## Sc2HfPt3 in Immm
r²SCAN results
Vzz(Hf): 8.61 ×10²¹ V/m²

## rubidium molybdenum fluoride Rb2MoF6 in P-3m1
r2SCAN+SOC results
local orbital moment on Mo for spin quantisation along the c axis: -0.059 μ_B
local orbital moment on F for spin quantisation along the c axis: 0.002 μ_B
orbital contribution to the Mo magnetic moment with spins oriented along the a axis: -0.145 μ_B
orbital contribution to the F magnetic moment with spins oriented along the a axis: -0.002 μ_B

## Pt-Au-Be compound Pt3AuBe2 in P4/mmm
r²SCAN results
Vzz(Au): 3.55 ×10²¹ V/m²
Au-site field-gradient asymmetry parameter: 0.00
unsigned quadrupole coupling constant (QCC) of Au: 46.9 MHz
highest-frequency Au NQR line: 23.4 MHz

## GaSb(100) deposited on AlSb(100), lattice match 2
r2SCAN+rVV10 results
separation work: 1.90 J/m2

## Hf-Pt-Au-Zn compound Hf3Pt2AuZn3 in P-62m
r²SCAN results
Vzz(Hf): 13.7 ×10²¹ V/m²
Hf-site field-gradient asymmetry parameter: 0.24
unsigned quadrupole coupling constant (QCC) of Hf: 1114 MHz
highest-frequency Hf NQR line: 237 MHz
Vzz(Pt): 39.1 ×10²¹ V/m²
Pt-site field-gradient asymmetry parameter: 0.00

## Mg3HgO4 in Cmmm, interstitial Mg
r2SCAN with HSE06 band edges results
unpaired electron count at charge +2: 0.00
unpaired electron count at charge +1: 1
unpaired electron count at charge 0: 0.00

## zircon-type O4ScV in I4_1/amd, samarium at the scandium position, in the growth regime where the defect forms most readily
r2SCAN with HSE06 band edges results
remark: further charges may be stable
charge-state 0 formation energy (EF at the VB maximum): 0.51 eV

## CuZn(110)/SiO2(111) (α-cristobalite type)
r2SCAN+rVV10 results
vertical distance across the interface: 2.89 angstrom

## S4SeZn5 in I-4m2, manganese at the zinc position, Wyck. 4e, frac. coords 0 0 0.2, defect's lowest-energy growth limit
r2SCAN with HSE06 band edges results
remark: further charges may be stable
defect formation energy with EF halfway between the VBM and CBM: 0.17 eV

## rubidium potassium oxide RbK6O2 in P-1
r2SCAN+rVV10 results
volume: 52.7 A^3/atom

## bixbyite In2O3 in Ia-3, chromium in an interstitial position
r2SCAN with HSE06 band edges results
remark: further charges may be stable
zero-phonon line for electron capture in charge state +4: 2.28 eV
Franck–Condon relaxation energy on electron trapping by the +4 charge state: 1.06 eV
average phonon energy ⟨ħω⟩ for electron trapping at a defect of charge +4: 58 meV
lower bound on the HR factor for electron capture at charge +4: 18.2
classical NMP barrier (e⁻ capture, initial charge state +4): 0.35 eV
emission peak energy for radiative electron capture in charge state +4: 1.22 eV

## B1 ClLi
SCAN results
compression modulus: 36 GPa
lab value: bulk modulus 29.53 GPa (rock salt, 295 K, isothermal, ultrasonic pulse)

## La-Au-Al compound La11Au4Al9 in Cmmm
r²SCAN results
Vzz(Au): 38.1 ×10²¹ V/m²
Au-site field-gradient asymmetry parameter: 0.36
unsigned quadrupole coupling constant (QCC) of Au: 504 MHz
highest-frequency Au NQR line: 257 MHz

## Ni-Ir compound Ni3Ir in C2/m, Ir-193 Moessbauer spectrometry
r²SCAN results
quadrupole splitting (QS) at the Ir site: -0.58 mm/s
Vzz(Ir): -3.52 ×10²¹ V/m²
Ir-site field-gradient asymmetry parameter: 0.67

## cuprite (Cu2O), manganese at the copper position, in the growth regime where the defect forms most readily
r2SCAN with HSE06 band edges results
remark: further charges may be stable
defect formation energy with EF halfway between the VBM and CBM: 2.27 eV

## Ca-Zn-Ga compound Ca6Zn2Ga in Immm
r²SCAN results
average Bader charge of Ca: 1.17 e
average Bader charge of Zn: -2.14 e
average Bader charge of Ga: -2.68 e

## Ba2OSb2Zn2 in P6_3/mmc, mobile holes (h⁺)
HSE06+SOC results
(PF/τ)_max (300 K, abs(S) ≥ 100 μV/K): 1.9 ×10¹⁰ W/(m K² s)
(PF/τ)_max (600 K, abs(S) ≥ 100 μV/K): 8.5 ×10¹⁰ W/(m K² s)

## Sr-Rh-Cu compound SrRh3Cu2 in P6/mmm
r2SCAN+SOC results
magnetic anisotropy constant K: 0.071 MJ/m³
MCA energy: 0.015 meV per magnetic atom

## Pbcn W2C(010) on Ima2 Ca2Al2O5(010)
r2SCAN+rVV10 results
shortest film–substrate distance: 2.04 angstrom
interfacial dipole shift: 1.31 eV

## potassium silver cobalt fluoride K2AgCoF6 in C2/m
r2SCAN+U results
F 2p orbital occupancy per atom: 5.7
occupied F 2p band centre relative to the VBM: -3.93 eV

## Sc-Pt-Ag compound Sc4PtAg3 in P4/mmm
r²SCAN results
Vzz(Pt): -4.94 ×10²¹ V/m²
Pt-site field-gradient asymmetry parameter: 0.00

## yttrium iron silicide YFeSi3 in Cmmm
r2SCAN+SOC results
orbital contribution to the Fe magnetic moment with spins oriented along the a axis: 0.056 μ_B
local orbital moment on Fe for spin quantisation along the c axis: 0.048 μ_B

## CuGaSnSe4 in I-4
r2SCAN+rVV10 results
rms displacement of Se along c at 298 K: 0.109 angstrom
Se RMS displacement ⊥ c at 298 K: 0.104 angstrom

## potassium lithium copper fluoride KLiCuF6 in C2/m
r²SCAN results
Cu-site field-gradient asymmetry parameter: 0.05